{"compound": "SiO2 in the SSZ-35 (STF) framework at 0.7 bar and 310 K", "system": "20% xenon in krypton, pressure swing down to 0.02 bar", "method": "VASP (rev-vdW-DF2)", "adsorption working capacity [mmol/g]": 0.499, "fraction desorbed [%]": 69.3}